Calculated properties

Calculations on a freestanding 1.18 nm thick membrane with (111) surface orientation, made of Mo in Im-3m (13 atomic layers, 300 K, current along [10-1]) with r²SCAN (remark: not checked against measurements) yield a width-normalised Sharvin conductance GSh/W of 7.25 G₀/nm, a ballistic conductance per unit area of 0.475 ×10¹⁵ S/m², a per-area ballistic conductance ratio (G/A)/(G/A)_bulk of 0.413 and a conductivity relative to bulk at the same constant relaxation time of 0.141.
Calculations on a substitutional Zr impurity at the Hf site in monoclinic HfO2 (charge 0, atom: Hf with 7 O at 2.04 to 2.25 Å, 4.0 Å from the defect) with HSE06 ΔSCF on r2SCAN geometries (remark: such values missed their lab check, which had only other elements; the frozen core may make Hf's shifts 10 to 20% too large) yield an EB(Hf 4f) − EB(Hf 4f, perfect crystal) of -0.01 eV.
With r2SCAN ΔSCF, we obtain for a Zn atom (neighbours O at 1.92, 1.99, 2.07 and 2.21 Å; H at 1.68 Å; nearest metal Zn at 2.77 Å; 1.68 Å from the defect) at interstitial H (charge -1; as H on metal; nearest metals Zn at 1.7 Å, In at 1.7 Å, Zn at 2.5 Å, In at 3.1 Å and In at 3.3 Å) in In-Ga-Zn oxide (amorphous, 5:1:3 metal atomic ratio) (remark: not checked against measurements; a learned potential made the glass; usually not the lowest form at this charge; without the cell's charged background, about 0.2 eV higher per unit of positive charge) a Zn 2p BE shift vs. mean Zn BE of the defect-free film of -0.29 eV.
Calculations on the gas-phase reaction Fe(mmp)2 → Fe(mmp) + mmp (mmp: 1-methoxy-2-methyl-2-propoxo) with r2SCAN-D4//PBE0-D3(BJ) (remark: not checked against measurements) yield a bond-breaking enthalpy at 298 K of 426.1 kJ/mol.
Calculations on dissociative ionization of gaseous In(SH) to In + SH⁺ + 2 e⁻ by electron impact with PBE0-D3(BJ)//ωB97X-D3(BJ) (remark: not checked against measurements) yield a thermochemical threshold at 0 K of 13.55 eV.
With r²SCAN, we obtain for an In atom (bonded to 5 O; 2.95 Å from the defect) at interstitial H (charge +1; as a hydroxyl; nearest metals Zn at 2.4 Å, In at 2.6 Å, Zn at 2.6 Å, Zn at 2.8 Å and In at 2.9 Å) in low-density amorphous structure of InGaZnO4 at 5.24 grams per cubic centimetre (remark: not checked against measurements; a learned potential made the glass; without the cell's charged background, about 0.2 eV higher per unit of positive charge; with the core hole its sign may differ) an In 1s binding energy shift in the initial-state approximation, relative to the In mean in the pristine film of -0.03 eV and an In 1s BE shift (initial state only, same atom, defective minus pristine) of 0.19 eV.
Calculations on the etch step (*O)2SiF2 + H2O(g) → (*O)SiF2(OH) + *OH (H2O breaking the Si-O back bond; once the site has reacted with 1 HF) on (101)-oriented SiO2 in the alpha-cristobalite phase with 4.9 surface F atoms per nm² (1.63 nm² cell) with r2SCAN+rVV10 yield a shift in the cell's outward dipole moment in the adsorbed-product state, referenced to the surface before the step of 0.29 e Å.
With optB88-vdW//r2SCAN+rVV10, we obtain for Hf(NO3)4 adsorbed on AlN(0001), with NH2 on three in four of the top Al atoms and NH3 on the rest (1.00 nm² cell) (remark: not checked against measurements; the adsorbed molecule has a nearly broken bond; the polar slab has an unscreened field) a molecular adsorption energy, E(surface + molecule) − E(surface) − E(molecule) of -0.92 eV.
With r²SCAN, we obtain for an O atom (bonded to 1 In and 2 Ga; 2.62 Å from the defect) at an O vacancy holding two H (charge +2; as one H on metal and a hydroxyl; the missing O was bonded to 1 In and 3 Ga; nearest metals Ga at 1.9 Å, Ga at 2.2 Å, Ga at 2.3 Å, In at 2.5 Å and Ga at 3.6 Å) in amorphous In-Ga-O with In:Ga = 1:5 (remark: not checked against measurements; a learned potential made the glass; without the cell's charged background, about 0.2 eV higher per unit of positive charge; with the core hole its sign may differ) an O 1s binding energy shift in the initial-state approximation, relative to the O mean in the pristine film of 0.34 eV and an O 1s BE shift (initial state only, same atom, defective minus pristine) of 0.41 eV.
Calculations on the reaction (MeCp)* → cyclo[C(CH2)CHCHCHCH]* + H* on Ir(211) with RPBE//rev-vdW-DF2 yield an activation energy from the adsorbed reactant of 0.65 eV.
With r2SCAN+rVV10, we obtain for Sm-substituted m-phase ZrO2 (P21/c) with a Sm cation fraction of 6.25% and a compensating O-vacancy fraction of 1.56% (stress-free, one quasi-random Zr30Sm2O63 cell) an average QTAIM atomic charge of Sm of 2.20 e, an average QTAIM atomic charge of Zr of 2.68 e and an average QTAIM atomic charge of O of -1.34 e.
Calculations on MoO2Cl2 adsorbed on a full inhibitor layer of pyridine (bound by pyridine → C5H4N* + H*; 3.8 per nm²) on clean C54-TiSi2(001) (1.57 nm² cell) with r2SCAN+rVV10 (remark: not checked against measurements; it binds more strongly between the inhibitors; the adsorbed precursor is ionized, so this holds only at about one per cell; the slab has a lower form) yield a molecular adsorption energy, E(surface + molecule) − E(surface) − E(molecule) of -1.35 eV.
With DFT-LDA, we obtain for antipolar Pbca-HfO2 with 9.38% of the host cations replaced by manganese and 4.69% of the oxygen sites left vacant to compensate (stress-free, one quasi-random Hf29Mn3O61 cell) (remark: not checked against measurements) a shortest pseudocubic lattice parameter of 4.965 angstrom, a middle pseudocubic lattice parameter of 5.025 angstrom and a longest pseudocubic axis of 5.122 angstrom.
Calculations on a substitutional Cu impurity at the Ga site in β-Ga2O3 (charge -1, spin 1/2, on the Ga site with 6 O at a mean 2.00 Å, about C1 symmetry, nucleus: O with 3 Ga at 1.84 to 2.02 Å and 1 Cu at 2.21 Å, 2.21 Å from the atom with the most spin) with r2SCAN on HSE06 geometries yield a net spin within the atom's Voronoi cell of 0.024 electrons.
With ωB97M-V//r2SCAN+rVV10, we obtain for the reaction SiH2Cl* → SiH* + HCl(g) (elimination from an adsorbed fragment; the group's Cl leaves with one of its own H atoms) at two bonded surface atoms (Si-SiH2Cl and Si-H) on Si(110) surface with all other surface sites capped by H (1.25 nm² cell) (remark: not checked against measurements) an Ea of 3.10 eV, a ΔE‡_rev (adsorbed products) of 0.14 eV and an overall reaction barrier, maximum energy rise from any state to a subsequent state, including product desorption of 3.10 eV.
With ωB97M-V/SMD//B3LYP-D4 with 12 explicit outer waters, we obtain for [SnF(OH)5]²⁻(aq) (octahedral, singlet) a sum of IAO charges on the outer-shell water molecules of -0.71 e.
Calculations on the appearance of H⁺ from gaseous (CF3)2CHOH under electron impact (co-products: (CF3)2COH + 2 e⁻) (parent molecule: hexafluoroisopropanol) with r2SCAN-D4//ωB97X-D3(BJ) yield a thermochemical threshold at 0 K of 17.42 eV.
Calculations on the reaction Si-H + CH3OH → Si-OCH3 + H2 of one molecule with one Si-H bond in hydrogenated amorphous silicon carbonitride (SiCN:H) with 39% H (modelled as Si36N22C28H54) (at one 1.49 Å bond picked as typical, with the attacked Si bonded to 1 H, 2 N and 1 C, and the leaving H to 1 Si) with PBE0-D3(BJ) on r2SCAN+rVV10 geometries (remark: not checked against measurements; the glass is a bond-switching model) yield a pre-reactive complex energy relative to the separated reactants (free molecule and empty glass) of -0.56 eV.
Calculations on Si-Si bond oxidation by H2SO5 in water (silicon cluster model Si(SiH3)2(OH)-SiH3) (3 further explicit waters, etchant at 1 mol/L, its parts already together, multistep oxidation) with ωB97M-V/C-PCM//B3LYP-D4 (remark: this method missed its lab check; the change with temperature is unreliable) yield a lg(k/s⁻¹) per bond from Eyring theory at 80 °C and c(preassociated etchant) = 1 mol/L of -3.4 and a lg(k/s⁻¹) per bond from Eyring theory at 130 °C and c(preassociated etchant) = 1 mol/L of -2.5.
Calculations on gaseous SnMeCl (name: chloro(methyl)tin) with B2GP-PLYP-D3(BJ)//ωB97X-D3(BJ) (remark: not checked against measurements) yield a vertical ionization energy of 8.80 eV, an adiabatic ionisation energy of 8.52 eV, an EA_vert of 0.98 eV, an adiabatic electron affinity EA_ad of 1.15 eV and an anion vertical detachment energy of 1.23 eV.
Calculations on interstitial Al in MgO in Fm-3m with HSE (remark: a lower state may be missing; a charge may not be stable; the host's gap may be too narrow; this method missed its lab check) yield a trap level Et − Ev (+2/+3) of 4.46 eV, a trap depth Ec − Et (+2/+3) of 2.07 eV, a trap level Et − Ev (+1/+2) of 4.64 eV and a trap depth Ec − Et (+1/+2) of 1.90 eV.
Calculations on the reaction Me-amd* → CH3NC(CH3)NCH2* + H* on Ni/Si-terminated NiSi(111) (Me-amd: N,N'-dimethylacetamidinate) with rev-vdW-DF2 (remark: not checked against measurements) yield an energy of reaction with all species adsorbed separately of -0.11 eV.
With HSE06 + Boltzmann transport with a constant mean free path, we obtain for zirconium arsenide (Zr3As2) in Pnma (r2SCAN structure, axes b < c < a) (remark: the same calculation in r2SCAN missed its lab check) a 295 K Hall concentration (unsigned, from the mean Hall coefficient) of 1.16 ×10²² cm⁻³ and a Hall mobility per nm of mean free path at 295 K of 1.67 cm2/V·s.
With DFT-LDA, we obtain for planar-constrained hexagonal h-Ga0.75Sc0.25N with 4.17% of the cations replaced by B (stress-free, one quasi-random Ga34Sc12B2N48 cell) (remark: the same calculation in HSE06 missed its lab check) a calculated bandgap energy (counting any defect levels) of 1.75 eV.